First-principles data

Within AMSET without the carriers' screening of phonons (r2SCAN's bands fitted to HSE06's, with spin-orbit coupling), Ba2Bi2O5 (P2_1/c) is found to have an AMSET electron drift mobility at T = 900 K of 3 cm²/Vs, a peak n-type thermoelectric power factor S²σ at 900 K from AMSET of 1.4 μW/(cm K²), an n-type Seebeck coefficient S (10¹⁹ cm⁻³, 900 K, AMSET) of -377 uV/K, a peak n-type ZT at 900 K with an assumed lattice thermal conductivity of 0.12, an electron mobility μe at 900 K along the second-highest-mobility axis (AMSET) of 2 cm²/Vs and a polar optical phonon scattering rate of electrons in the pure crystal at 900 K of 841.4 per ps.